DFT results

rhombohedral BiI3 (space group R-3, no. 148) was studied in HSE06+D3, where its magnetic moment equals 0.00 μB per atom.